DFT results

At the r2SCAN meta-GGA level, YAgSnS3 [C2/m] shows a nearest neighbours (Ag–S) of 2.51 Å, a nearest neighbours (Y–S) of 2.72 Å and a nearest neighbours (Sn–S) of 2.95 Å. At the r2SCAN meta-GGA level, NiCuBi2 [No. 164] shows a quadrupole coupling size (Cu) of 21.9 MHz, a highest NQR line (Cu) of 11.0 MHz, a field gradient Vzz (Bi) of 13.2 ×10²¹ V/m², a field gradient's asymmetry (Bi) of 0.00, a quadrupole coupling size (Bi) of 135 MHz and a highest NQR line (Bi) of 22.4 MHz. According to r2SCAN+U, Tl2SrUF8 [Pmmm] has an electrons per atom (filled shells, Tl 6s) of 1.9, a band centre from the valence band top (filled shells, Tl 6s) of -3.25 eV, an electrons per atom (filled shells, Tl 6p) of 0.4, a band centre from the valence band top (filled shells, Tl 6p) of -4.48 eV, an electrons per atom (filled shells, U 6d) of 1.1 and a band centre from the valence band top (filled shells, U 6d) of -5.69 eV. According to HSE06 hybrid DFT, K2PaU2Se6 [No. 12] has a calculated least direct gap of 0.96 eV. At the r2SCAN+rVV10 level, CsCaCuCl4 [No. 11] shows an energy of formation of -2.06 eV per atom. According to r2SCAN meta-GGA, La2Ir4AlSi3 [No. 115] has an elastic constant (C11) of 231 GPa, an elastic constant (C12) of 156 GPa, an elastic constant (C13) of 127 GPa, an elastic constant (C33) of 246 GPa, an elastic constant (C44) of 75.9 GPa and an elastic constant (C66) of 54.6 GPa. At the r2SCAN meta-GGA level, CaIrGa [Imma] shows a quadrupole coupling size (Ga) of 41.0 MHz and a highest NQR line (Ga) of 21.1 MHz. At the r2SCAN+rVV10 level, CsMnS2 [No. 12] shows a mean Bader charge (Cs) of 0.83 e, a mean Bader charge (Mn) of 1.17 e and a mean Bader charge (S) of -1.00 e.